First-principles data

Q: What does GLLB-SC give for rocksalt magnesia (-1.5% [110] uniaxial strain)?
A: The mean electron effective mass is 0.41 electron masses.

Q: What does revPBE give for MnGa2O4 (Fd-3m)?
A: The net magnetic moment is 0.0 μB per atom.

Task: estimate the PET-OMAD-S (machine-learned potential) result for Ta2ReMoP4 (Pmm2).
Answer: bulk modulus 217 GPa

Task: estimate the PBE+D3(BJ) result for monoclinic InTeI (P2$_{1}$/c, monoclinic) (lattice fixed to that of AuTeI).
Answer: mean electron effective mass 0.41 electron masses

Q: What does PBE give for monoclinic GeC$_{2}$O$_{6}$ (C2, monoclinic) (remark: without LO-TO splitting)?
A: The highest zone-center phonon frequency is 1113 cm⁻¹.

Task: estimate the rigid-ion Morse (force field) result for tetragonal Ba$_{2}$ZrTiO$_{6}$ (P4mm, tetragonal) (initial symmetry: Cm (No. 8)) (remark: doubtful: this method may have relaxed the cell to another structure than the given one).
Answer: volume 14 Å³ per atom

Task: estimate the LDA result for VCo2NiSi2 (Pmc21) (+1.6% biaxial strain in the (001) plane).
Answer: net magnetic moment 0.3 μB per atom

Q: What does PET-OMat-S (machine-learned potential) give for PtAgCuTa (Pmmm)?
A: The lowest optical phonon at the zone centre (negative if imaginary) is -73.91 cm⁻¹.